{"compound": "gaseous TaO(OMe)2⁺", "system": "singlet, cation of: dimethoxooxotantalum", "method": "ωB97X-D3(BJ)", "shortest Ta-O distance (center to ligand) [Å]": 1.694, "longest Ta-O distance (center to ligand) [Å]": 1.830, "smallest O-Ta-O angle [degrees]": 106, "largest O-Ta-O angle [degrees]": 109}